Within WC, cubic Cs4HF3 (Pm-3m) (remark: doubtful: it includes the strain energy of another functional's geometry) is found to have an energy relative to the composition-weighted average of CsF and CsH in their Fm-3m forms of 3.139 meV per atom.